DFT results

We ran revPBE on zinc-blende AlP (F-43m) and found that its calculated widest gap near the Fermi level is 1.774 eV and its calculated gap between filled and empty levels is 1.774 eV. Measurements on AlP (F-43m) find a band gap of 2.42 eV (zincblende, 300 K, indirect).